Calculated properties

MgZn3Sn2O8 (C2/m), S substituting for O (next to 1 Mg, 2 Sn and 1 Zn), 1 in 16 by r2SCAN+D3(BJ) (remark: doubtful: it includes the strain energy of another functional's geometry) => ΔE_sub 3.19 eV
HfTiO₄ (I4₁md, #109) by r2SCAN+D3(BJ) => calculated band-gap energy 2.79 eV [experiment: HfTiO4 (orthorhombic, Pbcn): optical gap 3.42 eV (film, annealed, indirect allowed transition, XPS Hf:Ti 0.38:0.62, optical absorption)]
GaAl₅P₆ (R3, #146), lead on the aluminum site (site 2 of 3), 1 in 20 by DFT-r2SCAN => total spin magnetic moment of the cell 0.999 μB, maximum atom-resolved spin moment 0.107 μB
ScSb₃Se₄Te₂ (Pm, #6), 2D slab, 2 layers by rVV10 (remark: doubtful) => valence band maximum below the vacuum level 4.11 eV
W₄Cr₅ (I4/mmm, #139), neutral vacant chromium site (14-fold site), 27-atom cell by DFT-HSE06 => near-Fermi-level density of states (DOS, window half-width ≈ 0.4 eV) 0.459 states/eV per atom
Pd₆AgSb (P4/mmm, #123), neutral antimony on the silver site, 32-atom cell by DFT-HSE06 => near-Fermi-level density of states (DOS, window half-width ≈ 0.4 eV) 0.431 states/eV per atom
(100) Na₄InBr₅ surface (I4/m, #87), 14.4 Å film by r2SCAN+rVV10 => calculated min. direct gap 2.532 eV
Ni₃Ga₇ (Im3̄m, #229), palladium on the nickel site, 1 in 12 by r2SCAN+rVV10 => near-Fermi-level density of states (DOS, window half-width ≈ 0.4 eV) 0.240 states/eV per atom
Hf₄Ir₄Co₄ZnIn₃ (P4̄3m, #215) by DFT-r2SCAN => near-Fermi-level density of states (DOS, window half-width ≈ 0.4 eV) 0.314 states/eV per atom, spin polarization P close to the Fermi level 49.02 %, maximum atom-resolved spin moment 1.233 μB
CoPdP (P4/nmm, #129), rhodium on the cobalt site, 1 in 8 by DFT-HSE06 => near-Fermi-level density of states (DOS, window half-width ≈ 0.4 eV) 0.184 states/eV per atom
Au6Ag5Cu (Immm) by DFT (LDA) (remark: doubtful: it includes the strain energy of another functional's geometry) => heat of formation -0.01 eV/atom
Au2Cu (I4/mmm), Ga substituting for Au, 1 in 18 by DFT-PBEsol => near-Fermi-level density of states (DOS, window half-width ≈ 0.4 eV) 0.301 states/eV per atom